Computed values

optB88-vdW//r2SCAN+rVV10 gives the reaction MoO2(acac)2 → MoO2(acac)* + acac* (opening one of the surface's Si-Si bonds; MoO2(acac)2 = bis(acetylacetonato)dioxomolybdenum) on dimerized Si(100)-(2×1) surface saturated with one H atom per dimer atom (A = 2.36 nm² per cell) (remark: r2SCAN+rVV10 missed its lab check on barriers; a higher saddle may lie on the way; an unconfirmed saddle) a surface reaction barrier starting from the adsorbed state of 1.62 eV and a ΔETS (vs. separated reactants) of 0.61 eV. r2SCAN+rVV10 predicts that the reaction Si3H8 → SiH(SiH3)2* + H* on a-HfO2 with a surface OH coverage of 6.7 per nm² (A = 1.19 nm² per cell) (remark: this method missed its lab check on barriers; one patch of a glass that a learned potential made) has a surface reaction barrier starting from the adsorbed state of 1.08 eV and a ΔETS (vs. separated reactants) of 0.31 eV. ωB97M-V//r2SCAN+rVV10 gives the reaction C4H10O3P* + H2 → BuPO3H2 + H* at a full inhibitor layer of butylphosphonic acid (bound by BuPO3H2 + OH* → PC4H10O3* + H2O; 3.4 per nm²) on amorphous MoO3 with 4.1 OH per nm² (a model of molybdenum's native oxide) (1.46 nm² cell) (remark: r2SCAN+rVV10 missed its lab check on layers' densities and losses; from a constrained structure, not a true saddle; one patch of a glass that a learned potential made; the reference surface relaxed to a lower form) a surface reaction barrier starting from the adsorbed state of 1.74 eV and a ΔETS (vs. separated reactants) of 1.65 eV. optB88-vdW//r2SCAN+rVV10 predicts that the reaction O-H* + Hf(MeCp)2Me2 → O-Hf(MeCp)2Me* + CH4 (Hf(MeCp)2Me2 = dimethylbis(methylcyclopentadienyl)hafnium) on O-covered TiN(111) (1 ML O in the sites the next N layer would occupy), 1/3 of the O carrying H (A = 1.62 nm² per cell) (remark: r2SCAN+rVV10 missed its lab check on barriers; a higher saddle may lie on the way) has a surface reaction barrier starting from the adsorbed state of 0.72 eV and a ΔETS (vs. separated reactants) of -0.45 eV. r2SCAN+rVV10 gives the reaction O-H* + Si(nPr)(OMe)3 → O-Si(nPr)(OMe)2* + MeOH (Si(nPr)(OMe)3 = trimethoxy(propyl)silane) on β-Si3N4(0001) slab carrying 6.0 OH and 6.0 NH surface groups per nm² (A = 1.50 nm² per cell) (remark: this method missed its lab check on barriers; a lower path may exist; the slab has a lower form) a surface reaction barrier starting from the adsorbed state of 1.20 eV and a ΔETS (vs. separated reactants) of 0.13 eV. rev-vdW-DF2//r2SCAN+rVV10 gives the reaction Hf(NEtMe)4 → Hf(NEtMe)3* + NEtMe* (opening one of the surface's Si-O bonds; Hf(NEtMe)4 = tetrakis(ethylmethylamido)hafnium) on a-SiO2 substrate with 4.1 Si-CH3 sites per square nanometre (A = 1.45 nm² per cell) (remark: r2SCAN+rVV10 missed its lab check on barriers; a lower path may exist; may include the release of crowding strain; one patch of a glass that a learned potential made; the saddle covers only part of the step; the slab may have a lower form) a surface reaction barrier starting from the adsorbed state of 1.69 eV and a ΔETS (vs. separated reactants) of 0.91 eV. optB88-vdW//r2SCAN+rVV10 predicts that the reaction MoO2Cl2 → MoO2Cl* + Cl* on W(110), with half a layer of O in threefold hollows (2×1) (1.13 nm² cell) (remark: r2SCAN+rVV10 missed its lab check on barriers; a bond of the adsorbed molecule is much longer than in the gas; a lower path may exist; a structure isn't fully relaxed; other bonds change too) has a surface reaction barrier starting from the adsorbed state of 0.24 eV. optB88-vdW//r2SCAN+rVV10 predicts that the reaction Si(OH)(OtBu)3 → C12H27O4Si* + H* (by O-H scission; Si(OH)(OtBu)3 = tris(tert-butoxy)(hydroxy)silane) on bare (111) face of copper (A = 1.48 nm² per cell) (remark: r2SCAN+rVV10 missed its lab check on barriers) has a surface reaction barrier starting from the adsorbed state of 1.01 eV and a ΔETS (vs. separated reactants) of -0.22 eV. r2SCAN+rVV10 gives the reaction C2H5O* → C2H4O + H* at a full inhibitor layer of ethanol (bound by EtOH → C2H5O* + H*; 5.1 per nm²) on bare C54-TiSi2(001) (1.57 nm² cell) (remark: this method missed its lab check on layers' densities and losses; a lower path may exist; the slab has a lower form) a reaction barrier of 1.70 eV and a largest barrier from any local minimum along the path of 1.75 eV. HSE06-D3(BJ)//r2SCAN+rVV10 gives the reaction O-H* + MoO2(acac)2 → O-MoO2(acac)* + Hacac (MoO2(acac)2 = bis(acetylacetonato)dioxomolybdenum) at a full inhibitor layer of (dimethylamino)trimethylsilane (bound by SiMe3(NMe2) + H* → SiC3H9* + C2H7N; 2.7 per nm²), less one molecule per cell, on a-Al2O3 with a surface OH coverage of 7.2 per nm² (A = 1.11 nm² per cell) (remark: not checked against measurements; crowded by its periodic images; one patch of a glass that a learned potential made; the slab has a lower form) a surface reaction barrier starting from the adsorbed state of 0.97 eV. optB88-vdW//r2SCAN+rVV10 predicts that the reaction Mo(PhEt)* + H2 → Mo(H2)* + PhEt on amorphous WO3 with 4.1 OH per nm² (a model of tungsten's native oxide), carrying the product of Mo(PhEt)2 → Mo(PhEt)* + PhEt (A = 1.46 nm² per cell) (remark: not checked against measurements; a lower path may exist; from a constrained structure, not a true saddle; one patch of a glass that a learned potential made; the precursor's own reaction is doubtful) has a surface reaction barrier starting from the adsorbed state of 1.14 eV and a ΔETS (vs. separated reactants) of 0.99 eV. RPBE//r2SCAN+rVV10 gives the reaction C11H19O2* + H2 → Hthd + H* at a full inhibitor layer of 2,2,6,6-tetramethyl-3,5-heptanedione (enol) (bound by Hthd → C11H19O2* + ½ H2; 1.9 per nm²) on bare (0001) face of ruthenium (A = 1.57 nm² per cell) (remark: r2SCAN+rVV10 missed its lab check on layers' densities and losses; a barrierless path may exist) a surface reaction barrier starting from the adsorbed state of 0.87 eV, a ΔETS (vs. separated reactants) of 0.75 eV and a largest barrier from any local minimum along the path of 0.73 eV.